Computed values

crystal; symmetry; case; method; remark; result
dititanium nitride; P4_2/mnm; interstitial F (F_i) diffusion, at the highest saddle for diffusion along [001], F next to 4 Ti and 4 N; DFT (r2SCAN); -; "lower vibrational energy ħω of F perpendicular to the migration path (host atoms fixed) 54 meV; upper local-mode energy ħω_⊥ of fluorine transverse to the path (frozen host) 54 meV"
ScAl intermetallic; Pm-3m; fluorine trapped by the scandium vacancy, F next to 2 Al and 3 Sc; DFT (r2SCAN); -; "ħω_min of the three F normal modes (frozen host) 26 meV; energy quantum of the second-highest of the three localised fluorine vibrations with the host held fixed 27 meV; highest vibrational mode energy ħω of F (host atoms fixed) 31 meV"
cobalt; Fm-3m; F interstitial (F_i), ferromagnetic, most stable site, F next to 4 Co; RPBE; -; "ħω_min of the three F normal modes (frozen host) 53 meV; energy quantum of the second-highest of the three localised fluorine vibrations with the host held fixed 53 meV; highest vibrational mode energy ħω of F (host atoms fixed) 53 meV"
ruthenium monosilicide; Pm-3m; fluorine trapped by the ruthenium vacancy, F next to 3 Si and 1 Ru; DFT (r2SCAN); -; "ħω_min of the three F normal modes (frozen host) 24 meV; energy quantum of the second-highest of the three localised fluorine vibrations with the host held fixed 31 meV; highest vibrational mode energy ħω of F (host atoms fixed) 38 meV"
TaC; Fm-3m; F trapped at a vacancy of Ta, F next to 5 Ta and 7 C, host C displaced off the lattice sites; DFT (r2SCAN); -; "ħω_min of the three F normal modes (frozen host) 26 meV; energy quantum of the second-highest of the three localised fluorine vibrations with the host held fixed 26 meV; highest vibrational mode energy ħω of F (host atoms fixed) 31 meV"
zirconium mononitride; Fm-3m; interstitial F (F_i) diffusion, at the highest saddle for diffusion in three dimensions, F next to 2 Zr and 2 N; DFT (r2SCAN); -; "lower vibrational energy ħω of F perpendicular to the migration path (host atoms fixed) 62 meV; upper local-mode energy ħω_⊥ of fluorine transverse to the path (frozen host) 83 meV"
CoAl; Pm-3m; F trapped at a vacancy of Al, F next to 4 Al and 1 Co, one Co atom moved from its own site to a site of Al; DFT (r2SCAN); run without spin, though r2SCAN would give the crystal moments; "ħω_min of the three F normal modes (frozen host) 14 meV; energy quantum of the second-highest of the three localised fluorine vibrations with the host held fixed 20 meV; highest vibrational mode energy ħω of F (host atoms fixed) 38 meV"
titanium disilicide; Cmcm; F interstitial (F_i), most stable site, F next to 1 Si and 2 Ti; DFT (r2SCAN); -; "ħω_min of the three F normal modes (frozen host) 26 meV; energy quantum of the second-highest of the three localised fluorine vibrations with the host held fixed 48 meV; highest vibrational mode energy ħω of F (host atoms fixed) 69 meV"
iridium dioxide; P4_2/mnm; F interstitial (F_i), most stable site, F next to 2 Ir and 6 O; DFT (r2SCAN); -; "ħω_min of the three F normal modes (frozen host) 38 meV; energy quantum of the second-highest of the three localised fluorine vibrations with the host held fixed 52 meV; highest vibrational mode energy ħω of F (host atoms fixed) 71 meV"
WN; Pm-3m; F trapped at a vacancy of N, F next to 4 W and 8 N; DFT (r2SCAN); -; "ħω_min of the three F normal modes (frozen host) 31 meV; energy quantum of the second-highest of the three localised fluorine vibrations with the host held fixed 47 meV; highest vibrational mode energy ħω of F (host atoms fixed) 47 meV"
copper dialuminide; I4/mcm; interstitial F (F_i) diffusion, at the highest saddle for diffusion along [001], F next to 4 Al; DFT (r2SCAN); -; "lower vibrational energy ħω of F perpendicular to the migration path (host atoms fixed) 27 meV; upper local-mode energy ħω_⊥ of fluorine transverse to the path (frozen host) 27 meV"
IrAl intermetallic; Pm-3m; interstitial F (F_i) diffusion, at the highest saddle for diffusion in three dimensions, F next to 3 Al and 2 Ir; DFT (r2SCAN); the real crystal is probably full of vacancies, unlike this ideal one; "lower vibrational energy ħω of F perpendicular to the migration path (host atoms fixed) 57 meV; upper local-mode energy ħω_⊥ of fluorine transverse to the path (frozen host) 68 meV"
ruthenium aluminide; Pm-3m; F interstitial (F_i), most stable site, F next to 2 Al and 2 Ru; DFT (r2SCAN); -; "ħω_min of the three F normal modes (frozen host) 35 meV; energy quantum of the second-highest of the three localised fluorine vibrations with the host held fixed 35 meV; highest vibrational mode energy ħω of F (host atoms fixed) 55 meV"